## silicon carbodiimide nitride (Si2CN4) (space group Aea2, No. 41), tin dopant on a carbon site (Sn_C)
DD-RSH-CAM results
zero-phonon line for electron capture in charge state 0: 3.91 eV
Franck–Condon shift for electron capture at charge 0: 1.53 eV
mean phonon energy Eph for capture of an electron by the 0 charge state: 64 meV
configuration-coordinate crossing-point barrier for electron capture by the 0 charge state: 0.93 eV
PL band maximum ħω_max for radiative capture of a CBM electron in charge state 0: 2.38 eV
photoluminescence linewidth at 300 K for recombination of a conduction-band electron with the defect in charge state 0: 0.80 eV

## InAlP2 (space group P-4m2), Na on In's site
DD-RSH-CAM results
zero-phonon line for electron capture in charge state -1: 1.41 eV
Franck–Condon shift for electron capture at charge -1: 0.20 eV
mean phonon energy Eph for capture of an electron by the -1 charge state: 35 meV
lower bound on the HR factor for electron capture at charge -1: 5.7
configuration-coordinate crossing-point barrier for electron capture by the -1 charge state: 1.86 eV
PL band maximum ħω_max for radiative capture of a CBM electron in charge state -1: 1.21 eV

## luzonite Ga3AlAs4 (space group P-43m), Re on Al's site, an ordered alloy
DFT-HSE06 results
zero-phonon line for electron capture in charge state +1: 1.30 eV
Franck–Condon shift for electron capture at charge +1: 0.07 eV
PL band maximum ħω_max for radiative capture of a CBM electron in charge state +1: 1.22 eV
photoluminescence linewidth at 300 K for recombination of a conduction-band electron with the defect in charge state +1: 0.14 eV